Computed values

1. baddeleyite-type HfO$_{2}$, Mg-S pair (Mg$_{\mathrm{Hf}}$–S$_{\mathrm{O}}$), defect charge 0, O site with CN = 3, host d(O–Hf) = 2.04–2.14 Å: r²SCAN (remark: such values missed their lab check) initial-state O 1s binding-energy shift from the perfect crystal (one atom 3.2 Å from the defect's centre, the highest in value of 3 sorts there) 0.12 eV, initial-state O 1s binding-energy shift from the perfect crystal (one atom 3.3 Å from the defect's centre) 0.26 eV, initial-state O 1s binding-energy shift from the perfect crystal (one atom 3.4 Å from the defect's centre) 0.00 eV, initial-state O 1s binding-energy shift from the perfect crystal (one atom 3.6 Å from the defect's centre) -0.40 eV, initial-state O 1s binding-energy shift from the perfect crystal (one atom 3.8 Å from the defect's centre) -0.08 eV, initial-state O 1s binding-energy shift from the perfect crystal (one atom 4.7 Å from the defect's centre) 0.32 eV
2. baddeleyite (ZrO$_{2}$), Ca-H pair (Ca$_{\mathrm{Zr}}$–H$_{\mathrm{i}}$), q = -1: r²SCAN (remark: such values missed their lab check) initial-state O 1s binding-energy shift from the perfect crystal (one atom 1.4 Å from the defect's centre) 0.60 eV, initial-state O 1s binding-energy shift from the perfect crystal (one atom 1.7 Å from the defect's centre) -0.48 eV, initial-state O 1s binding-energy shift from the perfect crystal (one atom 2.4 Å from the defect's centre) -0.54 eV, initial-state O 1s binding-energy shift from the perfect crystal (one atom 2.6 Å from the defect's centre) -0.44 eV, initial-state O 1s binding-energy shift from the perfect crystal (one atom 2.7 Å from the defect's centre) -0.54 eV, initial-state O 1s binding-energy shift from the perfect crystal (one atom 3.1 Å from the defect's centre) -0.61 eV
3. ordered Hf$_{0.5}$Zr$_{0.5}$O$_{2}$ (space group Pc, monoclinic), C-Si pair (C$_{\mathrm{O}}$–Si$_{\mathrm{Hf}}$), polar orthorhombic phase, alternating Hf/Zr (001) layers, charge state +2, O site coordinated by 2 Hf (2.12–2.24 Å) and 2 Zr (2.15–2.26 Å): r²SCAN (remark: such values missed their lab check) initial-state O 1s binding-energy shift from the perfect crystal (one atom 2.0 Å from the defect's centre, the lower in value of 2 sorts there) 1.44 eV, initial-state O 1s binding-energy shift from the perfect crystal (one atom 2.0 Å from the defect's centre, the higher in value of 2 sorts there) 1.55 eV, initial-state O 1s binding-energy shift from the perfect crystal (one atom 2.1 Å from the defect's centre) 0.46 eV, initial-state O 1s binding-energy shift from the perfect crystal (one atom 2.5 Å from the defect's centre, the lower in value of 2 sorts there) 0.51 eV, initial-state O 1s binding-energy shift from the perfect crystal (one atom 2.5 Å from the defect's centre, the higher in value of 2 sorts there) 0.58 eV, initial-state O 1s binding-energy shift from the perfect crystal (mean over 2 atoms 2.8 Å from the defect's centre) 0.46 eV